1. Si dangling bond (three O back bonds) near the SiO2/Si(110) interface (model 2), 3.5 Å into the amorphous SiO2 from interface 1: HISS (remark: one site in one model; shallow levels aren't counted) thermodynamically stable charge state with the Fermi level at the Si valence band maximum 1 e, stable charge state with the Fermi level at the conduction band minimum of Si 0.00 e
2. Si4O5N2/Si(001) interface, Si dangling bond (backed by three Si, a centre of the Pb family) with added S near the interface, 0.9 Å into the Si from interface 1: r2SCAN (remark: one site in one model; shallow levels aren't counted; a lower structure may be missing; the passivant also bonds to other atoms; a nearby site is lower; a lower state of another sort isn't counted; includes a wider rearrangement of the stack) thermodynamically stable charge state with the Fermi level at the Si valence band maximum 1 e, stable charge state with the Fermi level at the conduction band minimum of Si -1 e
3. interstitial H near the interface of Al2O3 on Si(001), 6.4 Å into the amorphous Al2O3 from interface 2, the lower (001) face of Si against Al2O3, bonded to 1 O at charge +1, bonded to 2 Al at charge -1: r2SCAN (remark: one site in one model; shallow levels aren't counted) thermodynamically stable charge state with the Fermi level at the Si valence band maximum 1 e, stable charge state with the Fermi level at the conduction band minimum of Si -1 e
4. H interstitial near the Si3N4–Si(001) interface, 7.2 Å into the Si from interface 1, bonded to 2 Si at charge +1, bonded to 1 Si at charge -1: r2SCAN (remark: one site in one model; shallow levels aren't counted) thermodynamically stable charge state with the Fermi level at the Si valence band maximum 1 e, stable charge state with the Fermi level at the conduction band minimum of Si -1 e